Calculated properties

With DFT-HSE06, we obtain for the (010) surface of In2AlAs2Sb (Cm) (8.6 Å film) an electron affinity of 3.67 eV.
Calculations on a substitutional Se impurity at the I site (site 2 of 4) in CdI3 (No. 5) (1 in 36) with HSE12s yield a calculated gap between filled and empty levels of 1.483 eV, a net spin moment of the cell of 1 μB and a largest spin moment on one atom of 0.517 μB.
Calculations on AlCa2GeAs (No. 11) with DFT-r2SCAN yield a formation energy of -0.90 eV per atom.
Calculations on the (110) facet of chalcopyrite CuBSe2 (5.6 Å film) with r²SCAN+D3(BJ)-ATM yield a surface energy of 0.44 J/m².